{"compound": "Pt10GaSn", "space_group": "P-1", "method": "WC", "remark": "doubtful: it includes the strain energy of another functional's geometry", "ΔE_mix vs. C2/m Pt5Sn and C2/m Pt5Ga [meV atom⁻¹]": 4.218}